{"formula": "monoclinic C2 N2 Ti5 V3(010) surface", "sg": "No. 8", "case": "thickness t = 3.4 Å", "xc": "SOGGA", "D(E) averaged from about 0.2 eV below to about 0.2 eV above EF [states/eV per atom]": 0.982}
{"formula": "cubic Cr1 Rh3", "sg": "No. 221", "case": "Mo substitutional on Cr, 1 out of 8", "xc": "PBEsol", "D(E) averaged from about 0.4 eV below to about 0.4 eV above EF [states/eV per atom]": 0.981, "spin polarization ratio near the Fermi energy [%]": 33.03, "net spin magnetisation per cell [Bohr magnetons]": 8.98, "largest single-site spin moment (m_max) [Bohr magnetons]": 1.858}
{"formula": "tetragonal Ir2 Mg2 Sr1(100) surface", "sg": "No. 139", "case": "thickness t = 6.5 Å", "xc": "HSE06", "work function [eV]": 4.0}
{"formula": "monoclinic Nb16 Ta1 Ti1", "sg": "No. 12", "xc": "PET-MAD-S 1.6 (machine-learned potential)", "speed of sound (shear waves, polycrystal) [km s⁻¹]": 1.142, "Debye temperature ΘD from the average sound velocity [K]": 147.4}
{"formula": "monoclinic Au1 Cu1 Si2", "sg": "No. 10", "case": "neutral Au on the Si site, pure-element reservoirs, 32-atom supercell", "xc": "SevenNet-l3i5 (machine-learned potential)", "E_f [eV]": 0.1}
{"formula": "hexagonal Ge2 Ni3 Pd3 Si1(101̄0) surface", "sg": "No. 189", "case": "thickness t = 5.4 Å", "xc": "r2SCAN+rVV10", "work function [eV]": 4.7}
{"formula": "Cu1 Pt2 Sc4 Zn1", "case": "thin (112̄0)-oriented layer, ≈9-Å-thick layer, film plane {110} in the underlying cubic frame, outermost Cu exchanged for Au", "xc": "HSE06", "work function [eV]": 3.7}
{"formula": "tetragonal Au1 Ni1 Pd1 Ti1(100) surface", "sg": "No. 119", "case": "thickness t = 9.6 Å", "xc": "PBEsol", "surface energy [J m-2]": 2.2}